Calculated properties

Within MACE-MPA-0 (machine-learned potential), CsRb3Gd4Te8 in R-3m, no. 166 is found to have a formation energy of -1.44 eV per atom.